Computed values

amorphous InGaZnO$_{4}$ with a low mass density of 5.53 g cm⁻³, O atom (neighbours Zn at 1.93 Å (which has 3 O), Zn at 1.98 Å (4 O), Zn at 2.07 Å (5 O), In at 2.41 Å (6 O); 4.96 Å from the defect) at an O vacancy holding one H (charge 0; as H on metal; the missing O was bonded to 3 In and 1 Ga; nearest metals Ga at 1.9 Å, In at 2.6 Å, In at 2.6 Å, In at 3.2 Å and Ga at 3.2 Å) | LAK on r²SCAN geometries (remark: a learned potential made the glass; this form is never the stable one in HSE06) | net s spin on the atom (in its PAW sphere) 0.003 electrons | net p spin on the atom (in its PAW sphere) 0.071 electrons